Calculated properties

We ran detailed balance with unit sticking on r²SCAN+rVV10//rev-vdW-DF2 on HCHO adsorbed on the Al/Ru-terminated RuAl(110) surface (remark: the same calculation in rev-vdW-DF2 missed its lab check on binding energies; the slab's lower magnetic state isn't used) and found that its log10(k_d/s⁻¹) for desorption at 200 °C is -3.6, its log10(k_d/s⁻¹) for desorption at 300 °C is 0.1 and its log10(k_d/s⁻¹) for desorption at 400 °C is 2.6.
We ran detailed balance with unit sticking on optB88-vdW//rev-vdW-DF2 on Pt(CH3)3Cp adsorbed on Pt(111) (remark: the same calculation in rev-vdW-DF2 missed its lab check on binding energies) and found that its log10(k_d/s⁻¹) for desorption at 200 °C is 4.8, its log10(k_d/s⁻¹) for desorption at 300 °C is 7.1 and its log10(k_d/s⁻¹) for desorption at 400 °C is 8.7.
When ZrCp2Cl2 adsorbed on Si-terminated ZrSi2(021) (axes c < a < b) is calculated with detailed balance with unit sticking on optB88-vdW//rev-vdW-DF2 (remark: the same calculation in rev-vdW-DF2 missed its lab check on binding energies), the log10(k_d/s⁻¹) for desorption at 200 °C is 6.0, the log10(k_d/s⁻¹) for desorption at 300 °C is 8.0 and the log10(k_d/s⁻¹) for desorption at 400 °C is 9.4.
We ran detailed balance with unit sticking on optB88-vdW//rev-vdW-DF2 on Ir(MeCp)(chd) adsorbed on Ir(100) (chd: 1,3-cyclohexadiene) (remark: the same calculation in rev-vdW-DF2 missed its lab check on binding energies; an adsorbate's ring lies on the surface, and has nearly left its metal) and found that its log10(k_d/s⁻¹) for desorption at 200 °C is -28.2, its log10(k_d/s⁻¹) for desorption at 300 °C is -19.9 and its log10(k_d/s⁻¹) for desorption at 400 °C is -14.1.
When CH3CCH adsorbed on the Si/Ti-terminated Ti5Si3(0001) surface is calculated with detailed balance with unit sticking on RPBE//rev-vdW-DF2 (remark: the same calculation in rev-vdW-DF2 missed its lab check on binding energies; the program warned about an electronic state), the log10(k_d/s⁻¹) for desorption at 200 °C is -15.2, the log10(k_d/s⁻¹) for desorption at 300 °C is -9.4 and the log10(k_d/s⁻¹) for desorption at 400 °C is -5.3.
When Al/Cu-terminated η2-CuAl(001) (axes b < c < a) with adsorbed cyclo[CHCHCHCHCHCHCHCH] is calculated with detailed balance with unit sticking on r²SCAN+rVV10//rev-vdW-DF2 (remark: the same calculation in rev-vdW-DF2 missed its lab check on binding energies), the log10(k_d/s⁻¹) for desorption at 200 °C is -10.2, the log10(k_d/s⁻¹) for desorption at 300 °C is -5.3 and the log10(k_d/s⁻¹) for desorption at 400 °C is -1.9.
We ran detailed balance with unit sticking on RPBE//rev-vdW-DF2 on NO* on Al-terminated NiAl(100) (remark: the same calculation in rev-vdW-DF2 missed its lab check on binding energies) and found that its log10(k_d/s⁻¹) for desorption at 200 °C is -16.4, its log10(k_d/s⁻¹) for desorption at 300 °C is -10.5 and its log10(k_d/s⁻¹) for desorption at 400 °C is -6.5.
When AlCl2I* on Al-terminated D0₂₃ (tI16) ZrAl3(110) is calculated with detailed balance with unit sticking on optB88-vdW//rev-vdW-DF2 (remark: the same calculation in rev-vdW-DF2 missed its lab check on binding energies), the log10(k_d/s⁻¹) for desorption at 200 °C is -6.7, the log10(k_d/s⁻¹) for desorption at 300 °C is -2.6 and the log10(k_d/s⁻¹) for desorption at 400 °C is 0.3.
We ran detailed balance with unit sticking on r²SCAN+rVV10//rev-vdW-DF2 on Al(CH3CH(CH2)CH3)2(dmap) adsorbed on Al/Cu-terminated θ-CuAl2(101) (dmap: 1-dimethylamino-2-propoxide) (remark: the same calculation in rev-vdW-DF2 missed its lab check on binding energies) and found that its log10(k_d/s⁻¹) for desorption at 200 °C is -0.3, its log10(k_d/s⁻¹) for desorption at 300 °C is 3.0 and its log10(k_d/s⁻¹) for desorption at 400 °C is 5.3.
We ran detailed balance with unit sticking on rev-vdW-DF2 on CH3CH(CH3)CH3* on Al-terminated Ni2Al3(10-11) (remark: this method missed its lab check on binding energies) and found that its log10(k_d/s⁻¹) for desorption at 200 °C is 11.3, its log10(k_d/s⁻¹) for desorption at 300 °C is 11.9 and its log10(k_d/s⁻¹) for desorption at 400 °C is 12.3.
When Rh(EtCp)(chd) adsorbed on Rh(100) (chd: 1,3-cyclohexadiene) is calculated with detailed balance with unit sticking on rev-vdW-DF2 (remark: this method missed its lab check on binding energies), the log10(k_d/s⁻¹) for desorption at 200 °C is -2.5, the log10(k_d/s⁻¹) for desorption at 300 °C is 1.0 and the log10(k_d/s⁻¹) for desorption at 400 °C is 3.4.
When H2O adsorbed on the Hf/N-terminated HfN(100) surface is calculated with detailed balance with unit sticking on rev-vdW-DF2 (remark: this method missed its lab check on binding energies), the log10(k_d/s⁻¹) for desorption at 200 °C is 7.3, the log10(k_d/s⁻¹) for desorption at 300 °C is 8.6 and the log10(k_d/s⁻¹) for desorption at 400 °C is 9.4.